[ωB97M-V with measured sublimation enthalpies] the reaction Ru(hfac)2(CO)2(g) + 8 chd(g) → Ru(s) + 9 C6H6(g) + 6 CO(g) + 12 HF(g), chd: 1,3-cyclohexadiene, hfac: hexafluoroacetylacetonate (remark: this method missed its lab check): ΔrH(298 K) = -4.65 eV
[CCSD(T) with measured sublimation enthalpies and rev-vdW-DF2's formation energy of the solid] reaction Ti(N(CH3)2)3Cp(g) + 5/2 SiH2Cl2(g) → TiSi2(s) + CpH(g) + 3 CH3NCH2(g) + 1/2 SiCl2(g) + 3/2 H2(g) + 4 HCl(g): ΔrH(298 K) = 7.22 eV
[ωB97M-V with measured sublimation enthalpies and rev-vdW-DF2's formation energy of the solid] the reaction CoCp2(g) + 2 SiH2I2(g) → CoSi2(s) + 2/3 CpH(g) + 10/3 C2H2(g) + 5/3 H2(g) + 2 I2(g) (remark: this method missed its lab check): ΔrH(298 K) = 6.78 eV
[ωB97M(2) with measured sublimation enthalpies] reaction Ni(tmeda)Cl2(g) + 2/3 NH3(g) → Ni(s) + tmeda(g) + 1/3 N2(g) + 2 HCl(g), tmeda: tetramethylethylenediamine (remark: the same calculation in ωB97M-V missed its lab check): ΔrH(298 K) = 1.79 eV
[ωB97M(2) with measured sublimation enthalpies and rev-vdW-DF2's formation energy of the solid] the reaction Ru(CO)5(g) + Al(CH3)3(g) → RuAl(s) + 3/2 C2H6(g) + 5 CO(g) (remark: the same calculation in ωB97M-V missed its lab check): ΔrH(298 K) = 0.36 eV
[CCSD(T) with measured sublimation enthalpies and rev-vdW-DF2's formation energy of the solid] net deposition reaction MoBr4 (g) + 4 SiH2I2 (g) -> MoSi2 (s) + 2 SiBr2 (g) + 8 HI (g): ΔrH(298 K) = 2.96 eV
[ωB97M-V with measured sublimation enthalpies] reaction 1/8 [Al(N(CH3)2)3]2(g) + Cu(P(CH3)3)Cp(g) + 1/4 H2(g) → Cu(s) + 1/4 Al(N(CH3)2)2Cp(g) + 3/4 CpH(g) + P(CH3)3(g) + 1/4 CH3NCH2(g) (remark: this method missed its lab check): ΔrH(298 K) = 0.32 eV
[ωB97M-V with measured sublimation enthalpies] reaction Ir(CH2CHCHCH2)Cp(g) + 10 H2O(g) → Ir(s) + CH2CHCHCH2(g) + 5 CO2(g) + 25/2 H2(g) (remark: this method missed its lab check): ΔrH(298 K) = 3.34 eV
[CCSD(T) with measured sublimation enthalpies and rev-vdW-DF2's formation energy of the solid] reaction Al(CH3CH(CH2)CH3)3(g) + NiCp(NO)(g) → NiAl(s) + 4/5 CpH(g) + CH3CH(CH3)CH3(g) + 2 CH3C(CH2)CH3(g) + CO(g) + 3/5 H2(g) + 1/2 N2(g): ΔrH(298 K) = -2.22 eV
[ωB97M-V with measured sublimation enthalpies] reaction Rh(C2H4)2(acac)(g) + 7/2 N2H4(g) → Rh(s) + 7 HCN(g) + 2 CO(g) + 11 H2(g), acac: acetylacetonate (remark: this method missed its lab check): ΔrH(298 K) = 7.24 eV
[CCSD(T) with measured sublimation enthalpies] reaction 3/2 ScCp2Cl(g) → Sc(s) + 1/2 ScCl3(g) + 15/2 C2H2(g): ΔrH(298 K) = 18.52 eV
[ωB97M(2) with measured sublimation enthalpies] the reaction Co(EtCp)2(g) + 14 O2(g) → Co(s) + 14 CO2(g) + 9 H2(g) (remark: the same calculation in ωB97M-V missed its lab check): ΔrH(298 K) = -56.58 eV
[ωB97M-V with measured sublimation enthalpies and rev-vdW-DF2's formation energy of the solid] reaction ScCp2Cl(g) + 2 SiH4(g) → ScSi(s) + 2 CpH(g) + SiH3Cl(g) + 3/2 H2(g) (remark: this method missed its lab check): ΔrH(298 K) = 1.70 eV
[ωB97M(2) with measured sublimation enthalpies and rev-vdW-DF2's formation energy of the solid] reaction Ni(EtCp)2(g) + Si2H6(g) → NiSi2(s) + 2 cyclo[C(CHCH3)CHCHCHCH](g) + 4 H2(g) (remark: the same calculation in ωB97M-V missed its lab check): ΔrH(298 K) = 0.86 eV
[ωB97M(2) with measured sublimation enthalpies and rev-vdW-DF2's formation energy of the solid] reaction NiCp(NO)(g) + 12/5 SiH2Cl2(g) → NiSi(s) + 4/5 CpH(g) + 7/5 SiCl2(g) + CO(g) + 2 HCl(g) + NH3(g) (remark: the same calculation in ωB97M-V missed its lab check): ΔrH(298 K) = 0.92 eV
[ωB97M-V with measured sublimation enthalpies and rev-vdW-DF2's formation energy of the solid] reaction Ti(CH3CH(CH3)O)4(g) + 3 [Al(CH3)2Cl]2(g) → Al3Ti(s) + 3 Al(CH3)Cl2(g) + 4 CH3CHCH2(g) + 5/3 CH3CCH(g) + 4 CO(g) + 73/6 H2(g) (remark: this method missed its lab check): ΔrH(298 K) = 20.22 eV